DFT results

compound & symmetry & case & functional & remark & result \\
\hline
Be2CdZn2S5 & R3m & (11-20) plane strained biaxially by +1% & MACE-MPA-0 (machine-learned potential) & - & strain energy per atom 1.690 meV per atom; avg. in-plane stress (+ = tension) 1.419 GPa \\
Hf3VCN3 & I4mm & - & PBEsol & not the ground state & lowest q = 0 optical phonon frequency ν_opt (minus sign if imaginary) 148.5 1/cm \\
GaAlB2As4 & Cm & - & PBEsol & doubtful & εs 13.1 \\
LiBaScP2 & I-4m2 & - & PBEsol & - & volume 22.7 Å³/atom \\
TaTiW4Mo2 & P-4m2 & - & PBEsol & - & C33 450.8 GPa; C44 101.9 GPa; polycrystalline Poisson's ratio ν (Hill average) 0.316; vL (polycrystal) 5.258 km/s; polycrystalline transverse sound velocity 2.725 km/s; θD^el 362.7 K \\
CsAg2TlCl4 & P2/m & - & r2SCAN+D4 & without LO-TO splitting & top zone-centre optical mode 201 1/cm \\
K2BrI & R-3m & - & PET-OMAD-S (machine-learned potential) & without LO-TO splitting & top zone-centre optical mode 126 1/cm \\
Hg2Mg2STe2Se & Amm2 & - & PBEsol & - & bulk modulus B 44 GPa \\